At the optB88-vdW//r²SCAN+rVV10 level, the reaction Ru(tmm)(CO)3 → Ru(tmm)(CO)2* + CO (Ru(tmm)(CO)3 = tricarbonyl(trimethylenemethane)ruthenium) at a full inhibitor layer of trimethoxy(propyl)silane (bound by Si(nPr)(OMe)3 + H* → SiC5H13O2* + CH4O; 2.8 per nm²), less one molecule per cell, on amorphous SiO2 with 4.1 OH per nm² (1.45 nm² cell) (remark: not checked against measurements; an unconfirmed saddle; one patch of a glass that a learned potential made; the slab has a lower form) shows a transition-state energy relative to the separated reactants of 0.77 eV, a reaction barrier from the adsorbed state of 1.85 eV and a ΔE‡ shift of the TS level by the inhibitor (inhibited − uninhibited, best site on each) of 0.06 eV.